Simulation summary

PW91 predicts that Sb substituting for Te in a sheet of MoTe2 (4.17% Sb) (remark: doubtful) has an E_vac − EF of 4.9 eV.